First-principles data

Formula & Symmetry & Case & Method & Remark & Result \\
\hline
CdI2-type silicon disulfide & - & +1.5% uniaxial strain parallel to [11-20] & r²SCAN+D3(BJ) & - & strain energy per atom 2.437 meV atom⁻¹; σ_uniaxial (tensile > 0) 2.908 GPa \\
α′-gallium(III) sulfide & Cc, No. 9 & -1.5% uniaxial strain parallel to [010] & PET-OMat-S (machine-learned potential) & - & strain energy per atom 0.790 meV atom⁻¹; σ_uniaxial (tensile > 0) -0.747 GPa \\
Sr2SnO2SeS & Cm & +1% biaxial strain in the (100) plane & PBEsol & - & strain energy per atom 1.403 meV atom⁻¹; mean in-plane normal stress in the tension-positive convention 1.087 GPa \\
In3AlP2As2 & P3m1 & -1.5% uniaxial strain along [1-100] & PBEsol & - & strain energy per atom 1.517 meV atom⁻¹; σ_uniaxial (tensile > 0) -1.267 GPa \\
tetragonal beryllium zinc telluride (BeZn3Te4) & P-4m2, No. 115 & (100) plane strained biaxially by -2.4% & OFR2 & - & strain energy per atom 12.15 meV atom⁻¹; mean in-plane normal stress in the tension-positive convention -2.668 GPa \\
MgZnO2 & P3m1 & +2% biaxial strain in the (0001) plane, other dimensions held & PET-OMat-S (machine-learned potential) & - & strain energy per atom 8.506 meV atom⁻¹; mean in-plane normal stress in the tension-positive convention 5.312 GPa \\
tetragonal beryllium telluride (BeTe) & P4_2/mnm, No. 136 & +2% uniaxial strain parallel to [110] & PBEsol & - & strain energy per atom 1.601 meV atom⁻¹; σ_uniaxial (tensile > 0) 1.131 GPa \\
cubic AlNaRbCsH6 & F-43m, No. 216 & (001) plane strained biaxially by -0.5% & r2SCAN & - & strain energy per atom 0.107 meV atom⁻¹; mean in-plane normal stress in the tension-positive convention -0.231 GPa \\
rhombohedral Zn4CdSeTe4 & R3m, No. 160 & (10-10) plane strained biaxially by +2.4% & PBEsol & - & strain energy per atom 8.567 meV atom⁻¹; mean in-plane normal stress in the tension-positive convention 2.002 GPa \\
tetragonal germanium (Ge) & P4_32_12, No. 96 & +1.12% shear, axes [110] and [001] & PET-OMat-S (machine-learned potential) & - & strain energy per atom 0.340 meV atom⁻¹; shear stress τ 0.448 GPa \\
Hf2ZnN & R-3m & -2.4% biaxial strain in the (0001) plane & PET-OMat-S (machine-learned potential) & - & strain energy per atom 17.45 meV atom⁻¹; mean in-plane normal stress in the tension-positive convention -7.577 GPa \\
V2Ni & Fmmm & +1% biaxial strain in the (010) plane & MEAM (force field) & doubtful: it relaxed to a cell whose proportions differ from the given one's by over 8% & strain energy per atom 2.880 meV atom⁻¹; mean in-plane normal stress in the tension-positive convention 3.532 GPa \\
trigonal RhBaO6I & P312, No. 149 & +6.75% shear, axes [11-20] and [0001] & MACE-MPA-0+D3(BJ) (machine-learned potential) & - & strain energy per atom 6.169 meV atom⁻¹; shear stress τ 1.734 GPa \\
rhombohedral lead cadmium selenide (PbCdSe2) & R-3m, No. 166 & +2% uniaxial strain parallel to [0001] & PBEsol & - & strain energy per atom 1.575 meV atom⁻¹; σ_uniaxial (tensile > 0) 1.082 GPa \\
rutile GeO2 & P42/mnm & +1.6% uniaxial strain along [001] & LDA & - & strain energy per atom 3.021 meV atom⁻¹; σ_uniaxial (tensile > 0) 6.231 GPa \\
cubic lead aluminum tantalum oxide (Pb2AlTaO6) & Fm-3m, No. 225 & (001) plane strained biaxially by -3% & PBEsol & - & strain energy per atom 23.94 meV atom⁻¹; mean in-plane normal stress in the tension-positive convention -11.01 GPa \\
trigonal nickel copper antimonide (NiCuSb2) & P-3m1, No. 164 & (11-20) plane strained biaxially by +2% & CHGNet 0.3.0 (machine-learned potential) & - & strain energy per atom 3.093 meV atom⁻¹; mean in-plane normal stress in the tension-positive convention 1.321 GPa \\
LiCuGa2Se4 & I-42m & +0.5% uniaxial strain along [100] & BEEF-vdW & - & strain energy per atom 0.068 meV atom⁻¹; σ_uniaxial (tensile > 0) 0.193 GPa \\
tetragonal ordered AlP0.75As0.25 & I-42m, No. 121 & +1.2% uniaxial strain parallel to [001] & r2SCAN & - & strain energy per atom 0.865 meV atom⁻¹; σ_uniaxial (tensile > 0) 1.118 GPa \\
antiperovskite InTi3N & - & (001) plane strained biaxially by +1% & r²SCAN+D3(BJ)-ATM+SOC & - & strain energy per atom -1.104 meV atom⁻¹; mean in-plane normal stress in the tension-positive convention 0.001 GPa \\
MgZnS2 & P3m1 & +1% uniaxial strain along [1-100] & vdW-DF-cx & - & strain energy per atom 0.366 meV atom⁻¹; σ_uniaxial (tensile > 0) 0.584 GPa \\
rhombohedral Bi3GaAl2Rb3H3 & R3, No. 146 & +3% uniaxial strain parallel to [1-100] & PBEsol & - & strain energy per atom 3.302 meV atom⁻¹; σ_uniaxial (tensile > 0) 1.272 GPa \\
monoclinic GaIn3Se3S & Cm, No. 8 & +1.5% axial strain along [001] at fixed cross-section & SevenNet-0+D3(BJ) (machine-learned potential) & - & strain energy per atom 1.369 meV atom⁻¹; σ_uniaxial (tensile > 0) 1.047 GPa \\
wurtzite AlN & P63mc & -2.25% biaxial strain in the (11-20) plane, other dimensions held & MEAM (force field) & - & strain energy per atom 17.81 meV atom⁻¹; mean in-plane normal stress in the tension-positive convention -12.57 GPa \\
trigonal tin carbide (SnC) & P3m1, No. 156 & (0001) plane strained biaxially by +2.4% & r2SCAN & - & strain energy per atom 18.51 meV atom⁻¹; mean in-plane normal stress in the tension-positive convention 7.343 GPa \\
GaTe & R-3m & +1.5% uniaxial strain along [11-20], other dimensions held & r²SCAN+D3(BJ) & - & strain energy per atom 1.591 meV atom⁻¹; σ_uniaxial (tensile > 0) 1.099 GPa \\
trigonal gallium aluminum phosphide (GaAl2P3) & P3m1, No. 156 & (0001) plane strained biaxially by -2.4% & GFN1-xTB (tight binding) & - & strain energy per atom 12.14 meV atom⁻¹; mean in-plane normal stress in the tension-positive convention -3.971 GPa \\
monoclinic cesium strontium magnesium sulfide (Cs2SrMg2S4) & C2/m, No. 12 & (001) plane strained biaxially by -1.6% & MACE-MPA-0+D3(BJ) (machine-learned potential) & - & strain energy per atom 2.890 meV atom⁻¹; mean in-plane normal stress in the tension-positive convention -1.018 GPa \\
beta-tin & - & -3.6% axial strain along [100] at fixed cross-section & TPSS & doubtful & strain energy per atom 6.877 meV atom⁻¹ \\
GaAl2N3 & Immm & -0.75% biaxial strain in the (010) plane & PBEsol & - & strain energy per atom 1.509 meV atom⁻¹; mean in-plane normal stress in the tension-positive convention -3.442 GPa \\
Ag2Rh5 & I4/mmm & +3% uniaxial strain along [001] & PET-OMat-S (machine-learned potential) & - & strain energy per atom 6.569 meV atom⁻¹; σ_uniaxial (tensile > 0) 4.653 GPa \\
rhombohedral barium scandium bismuth oxide (Ba2ScBiO6) & R-3, No. 148 & (0001) plane strained biaxially by +2% & r2SCAN & doubtful & strain energy per atom 9.412 meV atom⁻¹; mean in-plane normal stress in the tension-positive convention 5.279 GPa \\